First-principles data

We ran PBEsol on Nb₂CoCu (#139) and found that its V/N is 14 Å3/atom. When wurtzite-derived Mg₂PN₃ (uniaxial ε_[001] = +1.5%, ε_⊥ = 0) is calculated with r2SCAN, the lowest photon energy hν with α ≥ 10 μm⁻¹ is 5.619 eV, the reflectance (589 nm) is 11.57 %, the refractive index at 589 nm is 2.031, the imaginary part of the refractive index at 589 nm is 0.000, the refractive index at 193 nm is 2.735 and the imaginary part of the refractive index at 193 nm is 0.539.